Computed values

Within r²SCAN+rVV10, an antiparallel vdW heterojunction of 1L CdCl2 on 1L SnSe2 during interlayer slip from AbC-AcB to AbC-BaC (stacking order: bottom → top, anions: uppercase, in-plane lattices: strained to match) (remark: not checked against measurements) is found to have a lattice constant a of 3.815 Å, a biaxial strain Δa/a0 of the SnSe2 sheet of -0.03 %, a biaxial strain Δa/a0 of the CdCl2 sheet of 0.06 %, an electrostatic potential step change (top − bottom, in vacuum) of 7.1 mV, a switchable 2D sheet polarization (half the size of the change in dipole per area normal to the plane) of 0.031 pC/m and a work of separation of the AbC AcB stacked bilayer of 12.92 meV/Å^2.
An O atom (bonded to 1 Ga and 2 Zn; to 1 In and 3 Zn without the defect; 2.83 Å from the defect) at interstitial H (charge -1; as H on metal; nearest metals Zn at 1.7 Å, Zn at 1.7 Å, Zn at 2.6 Å, Zn at 2.7 Å and Zn at 3.0 Å) in a-InGaZnO (In:Ga:Zn = 2:1:3) was studied in HSE06 on r²SCAN geometries (remark: such values missed their lab check; a learned potential made the glass; usually not the lowest form at this charge; includes a lasting rearrangement of the glass), where its ¹⁷O NMR quadrupolar coupling parameter C_Q equals 2.93 MHz.
An O atom (bonded to 3 Hf at 1.96 to 2.24 Å; 1.9 Å from the defect's centre; 3.8 Å into the amorphous HfO2 from the interface) at an O vacancy (charge +2; 4.2 Å into the amorphous HfO2 from the interface) in a stack of amorphous HfO2 on monolayer WSe2 was studied in HSE06 ΔSCF on HSE06+D3(BJ) geometries (remark: atoms' shifts narrowly missed their lab check; one small model of the interface; atoms move off their sites), where its ΔBE (O 1s, same atom, with defect minus without) equals 0.89 eV.
the P_Si–H complex near the Si(001)/SiO2 interface (2.7 Å deep in Si, measured from interface 1) was studied in HISS (remark: one site in one model; includes a wider rearrangement of the stack; its depth differs with its charge; not checked against measurements), where its binding energy with respect to atomic H (positive = exothermic binding), q = +1 → +1 equals 0.95 eV.
The recoil ejection of TiCl2 from the surface of initially bare TiN(100) surface with N replaced by 3 Cl (2.8 per nm²) (E_kick = 11.29 eV away from the surface along its normal, on TiCl2 as a whole incl. bridging ligands, single run, 3 Ti-N and 5 Cl-Ti anchoring bonds, Ti 2.69 Å below the topmost atom, 0.71 nm² cell, 0 K) was studied in r²SCAN molecular dynamics, where its largest slab-atom displacement at the moment the ejected TiCl2 comes clear equals 0.83 Å.
Within rev-vdW-DF2, solid Zn2(C6H19N4Si)2(hmds)2 (C6H19N4Si has SMILES CN(C)[Si]([NH-])(N(C)C)N(C)C) (crystalline molecular solid, P21/c symmetry, primitive-cell Z = 2) is found to have a ρ of 1.292 g/cm³ and a lattice parameter along the unique axis of 21.672 Å.
Within DFT-LDA, a parallel bilayer of GaSe sliding from AbbA BccB to AbbA CaaC stacking (at +2% biaxial strain, sites lettered from the bottom, anions in capitals) (remark: not checked against measurements) is found to have an a (constrained to the lattice constant of an identically strained monolayer) of 3.781 Å, an electrostatic potential step change (top − bottom, in vacuum) of 55.6 mV, a switchable 2D sheet polarization (half the size of the change in dipole per area normal to the plane) of 0.246 pC/m, a barrier height along the sliding path of 17.16 meV per unit cell, an interlayer sliding barrier per unit area of 1.386 meV/Å^2 and a maximum interfacial shear stress between the sliding layers of 324 MPa.
Within r²SCAN with a full core hole, an O atom (neighbours Ga at 1.82 Å (which has 4 O), Ga at 2.07 Å (6 O), In at 2.12 Å (6 O)) in amorphous In-Ga oxide (In:Ga = 1:2) (defect-free, quenched sample 2, 1 eV broadening, energy scale calibrated to ZnO's measured peak) (remark: not checked against measurements; a learned potential made the glass) is found to have a maximum cross-section σ_max of the 1st of 3 O K-edge absorption peaks of 0.88 Mb, a peak absorption cross section at the oxygen K edge (2nd peak out of 3) of 0.92 Mb and a σ_abs at the 3rd of 3 O K-edge peaks of 0.85 Mb.
Within r²SCAN+rVV10 on rescaled PBEsol geometries, adsorbed atomic H on the (111) surface of cubic Rh in Fm-3m, cubic (unreconstructed stepped (332) slab, type-B close-packed step edge with a triangular microfacet, terraces 12.3 Å across, 8.0 Å of step per H atom) (remark: this method missed its lab check; run without spin, though the metal is nearly magnetic; the binding is too near zero to tell its sign) is found to have a step binding energy (most stable step site vs. most stable terrace site, positive if the step is favored) of 0.03 eV, a change in step formation energy per unit length when H moves from a terrace site to a step site of -4 meV/Å, a log10 enrichment factor of the preferred step site over the preferred terrace site from dilute-limit Boltzmann statistics at 25 °C of 0.5, a log10 enrichment factor of the preferred step site over the preferred terrace site from dilute-limit Boltzmann statistics at 200 °C of 0.3 and a log10 enrichment factor of the preferred step site over the preferred terrace site from dilute-limit Boltzmann statistics at 400 °C of 0.2.
a T-phase (P42/nmc) Hf0.5Zr0.5O2 (101) film with 6 layers of metal ions and vacuum on both sides (indexed on a 3.6 × 3.6 × 5.2 Å cell, Hf and Zr in alternate planes, with 2 H2O taken up on each face, doped with 1 Ti for Hf per 45 Å² cell, dopants in the second cation layer at the face with the higher vacuum level before doping) was studied in PBEsol on r²SCAN+rVV10 geometries (remark: not checked against measurements), where its solution energy relative to rutile TiO2 and monoclinic HfO2 equals 0.000 eV per Ti.
One NO molecule in porous organosilicate glass (SiCOH) with two methyl groups to three Si (modelled as Si27C18O45H54) (at one cell's bottleneck, centred 2.99 Å from the nearest atom of the undisturbed glass, closest contact N to H 2.86 Å) was studied in rev-vdW-DF2 on r²SCAN+rVV10 geometries (remark: not checked against measurements; the glass is a bond-switching model; the search can miss sites where the gas takes an electron or reacts; a lower path may be missing; the top is approximate, as no saddle converged), where its permeation barrier (highest point on the lowest-barrier path through the glass, relative to the free gas) equals -0.13 eV and its overall diffusion barrier along the optimal minimum-energy path (MEP) through the glass, referenced to the lowest-energy site equals 0.11 eV.
Within r²SCAN molecular dynamics, one impact of a neutral 25 eV Ar atom on hydroxylated α-cristobalite SiO2(101) surface (4.9 ≡Si–OH per nm²) with HCl added at 4.9 per nm² (incident along the surface normal, on a trajectory passing 1.69 Å from the H atom 0.7 Å above the top and 1.79 Å from the O atom at the top, substrate at 0 K) (remark: not checked against measurements; one trajectory, not a mean) is found to have an E_kin(reflected Ar) of 2.81 eV, a reflected Ar energy as a percentage of its incident energy of 11.2 %, an angle of emergence of the backscattered Ar from the normal of 14 ° and an angle through which the reflected Ar projectile is deflected from its original direction of 166 °.